{"compound": "AgCsBr2", "space_group": "P4/nmm", "method": "DFT-HSE06", "magnetic moment per atom [Bohr magnetons per atom]": 0.00}
{"compound": "MnSrGeO5", "space_group": "C2/c", "method": "r2SCAN+U", "maximum on-site magnetic moment [μB]": 2.50, "saturation magnetisation μ_0M_s [T]": 0.00, "energy by which FM order is favored over the best competing order [meV per magnetic atom]": -23}
{"compound": "AgCuS", "space_group": "Cmcm", "method": "DFT-r2SCAN", "r2SCAN-calculated ε_inf": 8.14}
{"compound": "NbZr2Mg", "space_group": "Fm-3m", "method": "DFT-PBE", "bulk modulus B_0 [GPa]": 98}
{"compound": "UOs2Be2", "space_group": "I4/mmm", "method": "DFT-r2SCAN", "atomic volume [Å³ per atom]": 14.6}
{"compound": "Co2ReWB2", "space_group": "Pmc2_1", "method": "DFT-r2SCAN", "shear modulus G [GPa]": 196, "Young's modulus E [GPa]": 499}
{"compound": "Nb4Ba3O12", "space_group": "P4mm", "method": "DFT-r2SCAN", "density [g cm⁻³]": 6.07, "cohesive energy (E_coh) [eV atom⁻¹]": 6.57, "DOS at E_F [per eV per atom]": 0.173}
{"compound": "CoK2F6", "space_group": "Fm-3m", "method": "r2SCAN+U", "density [g cm⁻³]": 3.18, "energy above the lowest-energy combination of other phases [meV per atom]": -99}
{"compound": "MnPO3F", "space_group": "P-3m1", "method": "r2SCAN+rVV10", "atomic volume [Å³ per atom]": 12.1}
{"compound": "Ca3BN3", "space_group": "P4/mmm", "method": "DFT-r2SCAN", "density [g cm⁻³]": 2.82, "cohesive energy (E_coh) [eV atom⁻¹]": 5.10}
{"compound": "Gd2NH2", "space_group": "P-3m1", "method": "DFT-r2SCAN", "calculated band gap E_g [eV]": 0.00}
{"compound": "CdBrF", "space_group": "Pmmn", "method": "r2SCAN+rVV10", "magnetic moment per atom [Bohr magnetons per atom]": 0.00}
{"compound": "TlLiSe2", "space_group": "P-3m1", "method": "r2SCAN+rVV10", "formation energy from the elements [eV atom⁻¹]": -0.63}
{"compound": "ScNaCs2I6", "space_group": "Fm-3m", "method": "an optimally tuned hybrid (PBE-based, with a spin-orbit correction)", "calculated band gap indirectness (E_dir − E_g) from the optimally tuned hybrid [eV]": 0.00}
{"compound": "KAlTe2", "space_group": "I4/mcm", "method": "r2SCAN+rVV10", "density [g cm⁻³]": 4.21, "energy above the lowest-energy combination of other phases [meV per atom]": -85, "cohesive energy (E_coh) [eV atom⁻¹]": 3.37}
{"compound": "NiNa6Cl8", "space_group": "Fm-3m", "method": "r2SCAN+U", "magnetic moment per atom [Bohr magnetons per atom]": 0.00}